Calculated properties

Ag$_\text{Mg}$ (site 1 of 2) in Cd$_3$Mg$_2$S$_5$ (R3m, no. 160) (substitution level 1/8) was studied in r2SCAN meta-GGA, where its total magnetic moment per cell equals 0.999 μ_B and its largest single-site spin moment (m$_{max}$) equals 0.188 μ_B.
Within r2SCAN+SOC, Te$_\text{i}$ (q = 0) in Zn$_5$Be$_5$S$_8$Te$_2$ (Cm, no. 8) (40-atom supercell, referenced to the pure elements) (remark: doubtful: it includes the strain energy of another functional's geometry) is found to have a formation enthalpy of 4.45 eV.
Cd$_\text{Cu}$ in stannite copper iron tin sulfide (substitution level 1/8) was studied in PBEsol+DMFT (remark: not the ground state), where its largest paramagnetic-state d-shell local moment at long times equals 3.817 μ_B and its instantaneous d-shell moment (maximum over sites) equals 3.871 μ_B.
Within DFT (PBEsol), Pt substituting for Fe in Zr2VFe3 (R-3m) (1 in 12) is found to have a unit-cell edge length a of 5.066 Å, a lattice parameter c of 11.48 Å, an average distance from the dopant site to its 12 nearest neighbors of 2.733 Å and a change in average atomic volume of 1.558 %.
SnLiS$_2$(11$\bar{2}$0) (R$\bar{3}$m, no. 166) (film thickness 9.4 Å) was studied in r2SCAN+SOC (remark: doubtful: it includes the strain energy of another functional's geometry), where its surface formation energy equals 0.15 J m-2.
Within r2SCAN+D3(BJ), La2PbI2 (P-3m1) is found to have an orientationally averaged effective hole mass (harmonic average) of 0.713 m0.
A thin (001)-oriented layer of CuBaSe$_2$ (about 9 Å thick, orientation given in the ordered crystal's axes, with tellurium in place of the outermost selenium) was studied in DFT-LDA, where its workfunction equals 5.44 eV.
The (010) surface of Be2ZnSe3 (Cc) (11.3 Å film) was studied in HSEsol, where its computed lowest direct bandgap equals 3.717 eV.
Within LDA (VWN), CuAgYLa(110) (F$\bar{4}$3m, no. 216) (film thickness 12.7 Å) is found to have a near-Fermi-level density of states (DOS, window half-width ≈ 0.2 eV) of 0.996 states/eV per atom.
Within r2SCAN meta-GGA, SiSn(010) (Pnnm, no. 58) (slab thickness 12.7 Å, H-passivated) is found to have a computed E$_{gap}$ of 1.09 eV.
Within HSE06 hybrid DFT, W$_\text{Hf}$ in In$_2$Pt$_4$HfSc (P$\bar{6}$m2, no. 187) (substitution level 1/4) is found to have a near-Fermi-level density of states (DOS, window half-width ≈ 0.4 eV) of 0.402 states/eV per atom.
Within PET-OMat-S (machine-learned potential), Sb substituting for Ga in rhombohedral LaGaO3 (R-3c) (1 in 6) is found to have an energy of substitution of 3.18 eV.
SnNbZr(100) (I4/mmm, no. 139) (film thickness 8.0 Å) was studied in DFT (PBEsol), where its workfunction equals 4.21 eV.
Within DFT (PBEsol), Cd$_3$BeTe$_4$(100) (I$\bar{4}$2m, no. 121) (film thickness 6.3 Å) is found to have an electron affinity χ of 4.45 eV.
Within DFT-LDA, InAg$_2$Mg$_8$(010) (Imm2, no. 44) (film thickness 7.1 Å) is found to have a workfunction of 3.22 eV.
KFrCl$_2$ (R$\bar{3}$m, no. 166) was studied in PET-MAD-S 1.6+D3(BJ) (machine-learned potential), where its lowest zone-centre optic mode frequency (negative when imaginary) equals 49.58 cm⁻¹.
Zn$_4$PtLa$_5$(110) (P4/mmm, no. 123) (film thickness 10.5 Å) was studied in DFT (PBEsol), where its surface formation energy equals 0.87 J m-2.
Within r2SCAN meta-GGA, Li$_\text{Pd}$ in Zn$_2$Pd$_3$Hf$_3$ (P6$_3$/mcm, no. 193) (substitution level 1/12) is found to have a unit-cell edge length a of 7.855 Å, a lattice parameter c of 5.183 Å, an average distance from the dopant site to its 11 nearest neighbors of 2.810 Å and a change in average atomic volume of -0.220 %.
Rh$_5$Sc$_6$Ge(001) (Immm, no. 71) (film thickness 6.8 Å) was studied in r2SCAN meta-GGA, where its average nearest-neighbor distance equals 2.722 Å, its z$_{max}$ − z$_{min}$ of the slab's atomic positions equals 4.756 Å and its min. internuclear distance equals 2.637 Å.
Within HSE06 hybrid DFT, Y$_3$Ca (P$\bar{6}$m2, no. 187) (remark: doubtful: it includes the strain energy of another functional's geometry) is found to have an E$_{form}$ of 0.05 eV per atom.
An atomically thin sheet of Sn$_3$Se$_4$ (R$\bar{3}$m, no. 166) (2 ML) was studied in HSE06 hybrid DFT, where its computed E$_{gap}$ equals 0.00 eV.
Within MACE-MPA-0 (machine-learned potential), Co$_\text{i}$ (q = 0) in In$_6$Cu$_3$Co (P3m1, no. 156) (30-atom supercell, referenced to the pure elements) is found to have a formation enthalpy of 0.82 eV.
Within HSE06 hybrid DFT, Ru$_\text{Nb}$ (q = 0) in AlNiRuNb (I$\bar{4}$m2, no. 119) (32-atom supercell, referenced to the pure elements) (remark: doubtful: it includes the strain energy of another functional's geometry) is found to have a formation enthalpy of 1.30 eV.
Within r2SCAN meta-GGA, BiSb$_3$W$_2$O$_{12}$ (Cm, no. 8) (remark: doubtful) is found to have an orientationally averaged effective hole mass (harmonic average) of 3.101 m0.